DFT results

Sn3TeSSe4 (space group Cm) was studied in PET-OMat-S (machine-learned potential) (remark: doubtful: it relaxed to a cell whose proportions differ from the given one's by over 8%), where its lowest zone-centre optic mode frequency (negative when imaginary) equals 50.98 cm-1. Within MACE-MPA-0 (machine-learned potential), AlGaSe3 (space group Cm) is found to have a lowest zone-centre optic mode frequency (negative when imaginary) of 49.00 cm-1. hexagonal perovskite MgCsCl3 (uniaxial strain ε = +0.75% along [0001]) was studied in PBE, where its lowest zone-centre optic mode frequency (negative when imaginary) equals 28.05 cm-1, its average high-frequency dielectric constant equals 2.616, its directionally averaged long-wavelength refractive index equals 1.618 and its birefringence Δn (n_e − n_o) equals 0.017. Within PBEsol, MoP (space group I41md) is found to have a lowest zone-centre optic mode frequency (negative when imaginary) of 154.2 cm-1. Within SevenNet-0 (machine-learned potential), Pb2TiNbO6 (space group P4/mmm) is found to have a lowest zone-centre optic mode frequency (negative when imaginary) of -60.60 cm-1. Al2Sc2YN5 (space group Imm2) was studied in PET-MAD-S 1.6+D3(BJ) (machine-learned potential), where its lowest zone-centre optic mode frequency (negative when imaginary) equals -189.2 cm-1. BiGaO2Te (space group I4mm) was studied in SevenNet-l3i5 (machine-learned potential), where its lowest zone-centre optic mode frequency (negative when imaginary) equals -68.90 cm-1. Within MACE-MPA-0 (machine-learned potential), CoAgOS (space group R3m) is found to have a lowest zone-centre optic mode frequency (negative when imaginary) of 47.19 cm-1. Within PBE, tetragonal TiPbO3 (space group P4mm) is found to have a lowest zone-centre optic mode frequency (negative when imaginary) of 94.94 cm-1, an average high-frequency dielectric constant of 6.149, a directionally averaged long-wavelength refractive index of 2.480 and a birefringence Δn (n_e − n_o) of -0.067. In the lab, it shows an electronic permittivity of 6.25 and a refractive index of 2.6977 (at 589 nm). AgLaO2 (space group R-3m) was studied in PET-OMAD-S (machine-learned potential), where its lowest zone-centre optic mode frequency (negative when imaginary) equals 84.28 cm-1. Within PBE+D3(BJ), 1T-HfS2 (space group P-3m1) is found to have a lowest zone-centre optic mode frequency (negative when imaginary) of 152.5 cm-1, an average high-frequency dielectric constant of 9.031 and a directionally averaged long-wavelength refractive index of 3.005. In the lab, it shows an electronic permittivity of 6.2 (in the basal plane, infrared reflectivity) and a refractive index of 2.49. In2B3Al3N8 (space group Pm) was studied in PET-OMat-S (machine-learned potential), where its lowest zone-centre optic mode frequency (negative when imaginary) equals -361.9 cm-1. ScAlN2 (space group R-3m) (-1% biaxial strain in the (11-20) plane) was studied in PET-OMat-S (machine-learned potential), where its lowest zone-centre optic mode frequency (negative when imaginary) equals 212.4 cm-1. Tm (space group P63/mmc) was studied in PET-OMat-S (machine-learned potential), where its lowest zone-centre optic mode frequency (negative when imaginary) equals 64.60 cm-1. InB3Al2N6 (space group P3m1) was studied in SevenNet-0 (machine-learned potential), where its lowest zone-centre optic mode frequency (negative when imaginary) equals 69.58 cm-1. Within SevenNet-l3i5 (machine-learned potential), Sc2YN3 (space group Immm) (uniaxial strain ε = -0.5% along [100]) is found to have a lowest zone-centre optic mode frequency (negative when imaginary) of 181.8 cm-1. GeSi2 (space group I-4m2) was studied in GFN1-xTB (tight binding), where its lowest zone-centre optic mode frequency (negative when imaginary) equals 82.07 cm-1. Within PET-OMat-S (machine-learned potential), NbSiC2 (space group P63mc) is found to have a lowest zone-centre optic mode frequency (negative when imaginary) of 81.04 cm-1. Within SevenNet-l3i5 (machine-learned potential), TaLaO4 (space group P-4m2) (at the lattice parameters of YTaO4) (remark: doubtful) is found to have a lowest zone-centre optic mode frequency (negative when imaginary) of -100.7 cm-1. In2NTe (space group R-3m) was studied in PET-OMat-S (machine-learned potential), where its lowest zone-centre optic mode frequency (negative when imaginary) equals 54.68 cm-1. Zn2SeTe (space group P3m1) (uniaxial strain ε = +3% along [0001]) was studied in PBE+D3(BJ), where its lowest zone-centre optic mode frequency (negative when imaginary) equals 45.11 cm-1. Co2PBr (space group P-6m2) ((0001)-plane biaxial strain: -1.5%) was studied in PBE, where its lowest zone-centre optic mode frequency (negative when imaginary) equals 28.74 cm-1. CdPbTe2 (space group R-3m) was studied in PBE, where its lowest zone-centre optic mode frequency (negative when imaginary) equals 34.77 cm-1. Ti4MoC2N3 (space group R3m) was studied in PET-MAD-S 1.6 (machine-learned potential), where its lowest zone-centre optic mode frequency (negative when imaginary) equals 81.97 cm-1. AlGa2ScO6 (space group R3) was studied in PBEsol, where its lowest zone-centre optic mode frequency (negative when imaginary) equals 171.2 cm-1. AlZnScC2 (space group P-4m2) (at 8 gigapascals) was studied in MACE-MPA-0 (machine-learned potential), where its lowest zone-centre optic mode frequency (negative when imaginary) equals 123.6 cm-1. Within PBE, AlBN2 (space group P3m1) ((0001)-plane biaxial strain: -2.4%) is found to have a lowest zone-centre optic mode frequency (negative when imaginary) of 302.8 cm-1 and an average high-frequency dielectric constant of 4.920. Within MACE-MPA-0 (machine-learned potential), Sn2PdAu2Sb (space group P-4m2) is found to have a lowest zone-centre optic mode frequency (negative when imaginary) of -28.71 cm-1. AuCu2Cl3 (space group P-3m1) was studied in PET-OMAD-S (machine-learned potential), where its lowest zone-centre optic mode frequency (negative when imaginary) equals -63.50 cm-1. Within PET-OMAD-S (machine-learned potential), ZnGeN2 (space group P3m1) (+2.4% uniaxial strain along [11-20]) is found to have a lowest zone-centre optic mode frequency (negative when imaginary) of 98.01 cm-1. Within PET-OMat-S (machine-learned potential), NiCo2RuSi8 (space group Cm) is found to have a lowest zone-centre optic mode frequency (negative when imaginary) of 79.69 cm-1. Within r2SCAN, Na3K2I5 (space group I4/mmm) is found to have a lowest zone-centre optic mode frequency (negative when imaginary) of 22.54 cm-1, an average high-frequency dielectric constant of 2.954, a directionally averaged long-wavelength refractive index of 1.719 and a birefringence Δn (n_e − n_o) of -0.004.